Computed values

At the PBEsol level, Ca2IrRhGa (C2) shows a Debye temperature derived from elastic moduli of 284.4 K. At the BEEF-vdW level, the (10-10) face of intermetallic URuGa (P-62m) (d_slab = 17.4 Å) (remark: doubtful) shows a work function φ of 3.59 eV.